[r²SCAN+rVV10] a free-standing (0001) film of 4 cation layers cut from hexagonal (P-3m1) La2O3, indexed on a 3.9 × 3.9 × 6.1 Å cell, at +2% biaxial strain, bare (remark: not checked against measurements): effective coordination number in cation layer 1 (counted from the surface, mean of both faces) = 5.0, effective coordination number in cation layer 2 (counted from the surface, mean of both faces) = 6.1
[r²SCAN+rVV10] a free-standing (001) film of 4 cation layers cut from tetragonal (P42/nmc) ZrO2, indexed on a 3.6 × 3.6 × 5.2 Å cell, with 2 × (O replaced by 2 F) on each face per 26 Å² cell (remark: not checked against measurements; the film left that phase as it relaxed, and what it became depends on the search): effective coordination number in cation layer 1 (counted from the surface, mean of both faces) = 6.9, effective coordination number in cation layer 2 (counted from the surface, mean of both faces) = 6.8